{"formula": "Ir2Al5", "sg": "Cccm", "xc": "r²SCAN", "unscreened free-carrier plasma energy ħω_p [eV]": 4.61, "smallest principal Drude plasma energy ħω_p [eV]": 3.01, "lowest plasmon energy [eV]": 19.51, "solar absorptivity of the opaque material [%]": 47, "luminous transmittance of a 10 nm thick film [%]": 25, "spectral width of the hyperbolic regime [eV]": 0.00}
{"formula": "W2RuIr5", "sg": "Amm2", "xc": "r²SCAN", "unscreened free-carrier plasma energy ħω_p [eV]": 4.87, "smallest principal Drude plasma energy ħω_p [eV]": 4.65, "solar absorptivity of the opaque material [%]": 40, "luminous transmittance of a 10 nm thick film [%]": 11, "spectral width of the hyperbolic regime [eV]": 0.00, "avg. Im ε_inter for λ from 800 to 2500 nm": 35}
{"formula": "MgIn2Ga6", "sg": "P6/mmm", "xc": "r²SCAN", "unscreened free-carrier plasma energy ħω_p [eV]": 8.90, "smallest principal Drude plasma energy ħω_p [eV]": 8.69, "lowest plasmon energy [eV]": 12.82, "plasmonic FOM (−Re ε/Im ε) at 633 nm": 2.8, "solar absorptivity of the opaque material [%]": 8, "luminous transmittance of a 10 nm thick film [%]": 14}
{"formula": "Sr2Pt", "sg": "P-62m", "xc": "r²SCAN", "unscreened free-carrier plasma energy ħω_p [eV]": 1.65, "smallest principal Drude plasma energy ħω_p [eV]": 1.59, "lowest plasmon energy [eV]": 7.47, "plasmonic FOM (−Re ε/Im ε) at 633 nm": 0.63, "solar absorptivity of the opaque material [%]": 45, "luminous transmittance of a 10 nm thick film [%]": 49}
{"formula": "HfZn2Al3", "sg": "Cmmm", "xc": "r²SCAN", "unscreened free-carrier plasma energy ħω_p [eV]": 5.00, "smallest principal Drude plasma energy ħω_p [eV]": 4.57, "lowest plasmon energy [eV]": 15.99, "solar absorptivity of the opaque material [%]": 39, "luminous transmittance of a 10 nm thick film [%]": 12, "spectral width of the hyperbolic regime [eV]": 0.00}
{"formula": "Ca3Cu2Sn4", "sg": "C2/m", "xc": "r²SCAN", "unscreened free-carrier plasma energy ħω_p [eV]": 3.75, "smallest principal Drude plasma energy ħω_p [eV]": 2.39, "lowest plasmon energy [eV]": 12.67, "solar absorptivity of the opaque material [%]": 50, "luminous transmittance of a 10 nm thick film [%]": 26, "spectral width of the hyperbolic regime [eV]": 0.00}
{"formula": "Ba2Pd2Ga3", "sg": "C2/m", "xc": "r²SCAN", "unscreened free-carrier plasma energy ħω_p [eV]": 3.56, "smallest principal Drude plasma energy ħω_p [eV]": 2.99, "lowest plasmon energy [eV]": 10.64, "plasmonic FOM (−Re ε/Im ε) at 633 nm": 0.04, "solar absorptivity of the opaque material [%]": 44, "luminous transmittance of a 10 nm thick film [%]": 30}
{"formula": "AgInGa", "sg": "Pmmm", "xc": "r²SCAN", "unscreened free-carrier plasma energy ħω_p [eV]": 6.66, "smallest principal Drude plasma energy ħω_p [eV]": 6.25, "lowest plasmon energy [eV]": 12.08, "plasmonic FOM (−Re ε/Im ε) at 633 nm": 0.58, "solar absorptivity of the opaque material [%]": 24, "luminous transmittance of a 10 nm thick film [%]": 14}
{"formula": "CaSn2Sb", "sg": "P4/mmm", "xc": "r²SCAN+rVV10", "unscreened free-carrier plasma energy ħω_p [eV]": 7.17, "smallest principal Drude plasma energy ħω_p [eV]": 6.29, "lowest plasmon energy [eV]": 13.61, "plasmonic FOM (−Re ε/Im ε) at 633 nm": 1.2, "solar absorptivity of the opaque material [%]": 20, "luminous transmittance of a 10 nm thick film [%]": 19}
{"formula": "Ti2Ir", "sg": "I4/mmm", "xc": "r²SCAN", "unscreened free-carrier plasma energy ħω_p [eV]": 4.01, "smallest principal Drude plasma energy ħω_p [eV]": 3.20, "solar absorptivity of the opaque material [%]": 41, "luminous transmittance of a 10 nm thick film [%]": 13, "avg. Im ε_inter for λ from 800 to 2500 nm": 36}
{"formula": "In2Ga3Bi", "sg": "C2/m", "xc": "r²SCAN", "unscreened free-carrier plasma energy ħω_p [eV]": 4.48, "smallest principal Drude plasma energy ħω_p [eV]": 3.31, "lowest plasmon energy [eV]": 12.43, "plasmonic FOM (−Re ε/Im ε) at 633 nm": 0.63, "solar absorptivity of the opaque material [%]": 26, "luminous transmittance of a 10 nm thick film [%]": 13}
{"formula": "La2CoAgN", "sg": "P4/mmm", "xc": "r²SCAN", "unscreened free-carrier plasma energy ħω_p [eV]": 3.24, "lowest plasmon energy [eV]": 10.52, "solar absorptivity of the opaque material [%]": 46, "luminous transmittance of a 10 nm thick film [%]": 32, "avg. Im ε_inter for λ from 800 to 2500 nm": 27}
{"formula": "YNiIn4", "sg": "Cmcm", "xc": "r²SCAN", "unscreened free-carrier plasma energy ħω_p [eV]": 4.29, "smallest principal Drude plasma energy ħω_p [eV]": 3.27, "lowest plasmon energy [eV]": 12.19, "plasmonic FOM (−Re ε/Im ε) at 633 nm": 0.20, "solar absorptivity of the opaque material [%]": 36, "luminous transmittance of a 10 nm thick film [%]": 17}
{"formula": "ZrNi2Al3", "sg": "P6/mmm", "xc": "r²SCAN", "unscreened free-carrier plasma energy ħω_p [eV]": 4.54, "smallest principal Drude plasma energy ħω_p [eV]": 4.40, "lowest plasmon energy [eV]": 16.88, "solar absorptivity of the opaque material [%]": 46, "luminous transmittance of a 10 nm thick film [%]": 26, "spectral width of the hyperbolic regime [eV]": 0.00}
{"formula": "MgNb4Pt5", "sg": "P4/mmm", "xc": "r²SCAN", "unscreened free-carrier plasma energy ħω_p [eV]": 5.43, "smallest principal Drude plasma energy ħω_p [eV]": 3.83, "lowest plasmon energy [eV]": 11.46, "plasmonic FOM (−Re ε/Im ε) at 633 nm": 0.33, "solar absorptivity of the opaque material [%]": 35, "luminous transmittance of a 10 nm thick film [%]": 18}
{"formula": "Ti4Nb4Ru", "sg": "Fmmm", "xc": "r²SCAN", "unscreened free-carrier plasma energy ħω_p [eV]": 3.46, "smallest principal Drude plasma energy ħω_p [eV]": 3.30, "lowest plasmon energy [eV]": 10.24, "plasmonic FOM (−Re ε/Im ε) at 633 nm": 0.13, "solar absorptivity of the opaque material [%]": 35, "luminous transmittance of a 10 nm thick film [%]": 19}
{"formula": "NbNiZn", "sg": "P-62m", "xc": "r²SCAN", "unscreened free-carrier plasma energy ħω_p [eV]": 3.83, "smallest principal Drude plasma energy ħω_p [eV]": 1.57, "lowest plasmon energy [eV]": 16.05, "solar absorptivity of the opaque material [%]": 40, "luminous transmittance of a 10 nm thick film [%]": 17, "spectral width of the hyperbolic regime [eV]": 0.00}
{"formula": "Y3Au4", "sg": "R-3", "xc": "r²SCAN", "unscreened free-carrier plasma energy ħω_p [eV]": 2.38, "lowest plasmon energy [eV]": 12.28, "plasmonic FOM (−Re ε/Im ε) at 633 nm": 0.86, "solar absorptivity of the opaque material [%]": 36, "luminous transmittance of a 10 nm thick film [%]": 42, "spectral width of the hyperbolic regime [eV]": 0.00}
{"formula": "Gd3Rh2Ag", "sg": "P4/mmm", "xc": "r²SCAN", "unscreened free-carrier plasma energy ħω_p [eV]": 4.65, "smallest principal Drude plasma energy ħω_p [eV]": 4.09, "lowest plasmon energy [eV]": 11.45, "plasmonic FOM (−Re ε/Im ε) at 633 nm": 0.25, "solar absorptivity of the opaque material [%]": 43, "luminous transmittance of a 10 nm thick film [%]": 37}
{"formula": "La2NiPd3Ge4", "sg": "P-4m2", "xc": "r²SCAN", "unscreened free-carrier plasma energy ħω_p [eV]": 4.53, "smallest principal Drude plasma energy ħω_p [eV]": 3.13, "lowest plasmon energy [eV]": 13.34, "plasmonic FOM (−Re ε/Im ε) at 633 nm": 0.20, "solar absorptivity of the opaque material [%]": 41, "luminous transmittance of a 10 nm thick film [%]": 36}
{"formula": "IrPt3Si4", "sg": "Pm", "xc": "r²SCAN", "unscreened free-carrier plasma energy ħω_p [eV]": 4.00, "smallest principal Drude plasma energy ħω_p [eV]": 3.26, "lowest plasmon energy [eV]": 20.55, "solar absorptivity of the opaque material [%]": 55, "luminous transmittance of a 10 nm thick film [%]": 30, "spectral width of the hyperbolic regime [eV]": 0.01}
{"formula": "BaCaPdAg", "sg": "R3m", "xc": "r²SCAN", "unscreened free-carrier plasma energy ħω_p [eV]": 3.46, "smallest principal Drude plasma energy ħω_p [eV]": 3.21, "lowest plasmon energy [eV]": 7.91, "plasmonic FOM (−Re ε/Im ε) at 633 nm": 0.53, "solar absorptivity of the opaque material [%]": 45, "luminous transmittance of a 10 nm thick film [%]": 44}
{"formula": "Ca2Rh3IrSn4", "sg": "P-4m2", "xc": "r²SCAN", "unscreened free-carrier plasma energy ħω_p [eV]": 3.78, "smallest principal Drude plasma energy ħω_p [eV]": 2.65, "lowest plasmon energy [eV]": 13.77, "plasmonic FOM (−Re ε/Im ε) at 633 nm": 0.58, "solar absorptivity of the opaque material [%]": 38, "luminous transmittance of a 10 nm thick film [%]": 36}
{"formula": "Pd2Pt5B2", "sg": "P-1", "xc": "r²SCAN", "unscreened free-carrier plasma energy ħω_p [eV]": 5.44, "smallest principal Drude plasma energy ħω_p [eV]": 4.98, "lowest plasmon energy [eV]": 22.35, "plasmonic FOM (−Re ε/Im ε) at 633 nm": 0.57, "solar absorptivity of the opaque material [%]": 32, "luminous transmittance of a 10 nm thick film [%]": 28}
{"formula": "VRu2Rh8", "sg": "C2/m", "xc": "r²SCAN", "unscreened free-carrier plasma energy ħω_p [eV]": 4.53, "smallest principal Drude plasma energy ħω_p [eV]": 4.22, "lowest plasmon energy [eV]": 9.39, "plasmonic FOM (−Re ε/Im ε) at 633 nm": 0.75, "solar absorptivity of the opaque material [%]": 20, "luminous transmittance of a 10 nm thick film [%]": 8}
{"formula": "Co4Ga3Al", "sg": "P4/mmm", "xc": "r²SCAN", "unscreened free-carrier plasma energy ħω_p [eV]": 4.38, "smallest principal Drude plasma energy ħω_p [eV]": 3.20, "solar absorptivity of the opaque material [%]": 48, "luminous transmittance of a 10 nm thick film [%]": 31, "avg. Im ε_inter for λ from 800 to 2500 nm": 22}
{"formula": "BaMgBiSb", "sg": "I4/mmm", "xc": "r²SCAN+rVV10", "unscreened free-carrier plasma energy ħω_p [eV]": 3.50, "smallest principal Drude plasma energy ħω_p [eV]": 0.21, "lowest plasmon energy [eV]": 1.76, "above-plasmon transparency window width [eV]": 0.00, "solar absorptivity of the opaque material [%]": 54, "luminous transmittance of a 10 nm thick film [%]": 62}
{"formula": "Zr5Si2Te2", "sg": "Cmce", "xc": "r²SCAN", "unscreened free-carrier plasma energy ħω_p [eV]": 1.39, "smallest principal Drude plasma energy ħω_p [eV]": 1.20, "lowest plasmon energy [eV]": 17.88, "plasmonic FOM (−Re ε/Im ε) at 633 nm": 0.01, "solar absorptivity of the opaque material [%]": 46, "luminous transmittance of a 10 nm thick film [%]": 33}
{"formula": "Rh6PtZn", "sg": "C2/m", "xc": "r²SCAN", "unscreened free-carrier plasma energy ħω_p [eV]": 3.61, "smallest principal Drude plasma energy ħω_p [eV]": 3.24, "plasmonic FOM (−Re ε/Im ε) at 633 nm": 1.0, "solar absorptivity of the opaque material [%]": 21, "luminous transmittance of a 10 nm thick film [%]": 12, "spectral width of the hyperbolic regime [eV]": 0.00}
{"formula": "RhPd5In6", "sg": "Cmmm", "xc": "r²SCAN", "unscreened free-carrier plasma energy ħω_p [eV]": 6.58, "smallest principal Drude plasma energy ħω_p [eV]": 6.30, "lowest plasmon energy [eV]": 11.57, "plasmonic FOM (−Re ε/Im ε) at 633 nm": 0.46, "solar absorptivity of the opaque material [%]": 32, "luminous transmittance of a 10 nm thick film [%]": 48}
{"formula": "Zr3GeAs2", "sg": "Immm", "xc": "r²SCAN", "unscreened free-carrier plasma energy ħω_p [eV]": 5.14, "smallest principal Drude plasma energy ħω_p [eV]": 4.96, "lowest plasmon energy [eV]": 18.23, "solar absorptivity of the opaque material [%]": 50, "luminous transmittance of a 10 nm thick film [%]": 28, "spectral width of the hyperbolic regime [eV]": 0.00}
{"formula": "In3Sn", "sg": "C2/m", "xc": "r²SCAN", "unscreened free-carrier plasma energy ħω_p [eV]": 9.32, "smallest principal Drude plasma energy ħω_p [eV]": 9.00, "lowest plasmon energy [eV]": 11.54, "plasmonic FOM (−Re ε/Im ε) at 633 nm": 2.0, "solar absorptivity of the opaque material [%]": 11, "luminous transmittance of a 10 nm thick film [%]": 13}